{"compound": "Mo", "space_group": "Im-3m, no. 229", "system": "He_i at the pure screw dislocation, b = (1/2)⟨111⟩,, slip vector 1/2⟨111⟩, line sense along ⟨111⟩, one defect per 8.1 Å of dislocation length", "method": "DFT-PBEsol", "distance from He to its nearest atom (in the bulk) [Å]": 1.9, "Löwdin charge of He (in the bulk) [e]": 0.23}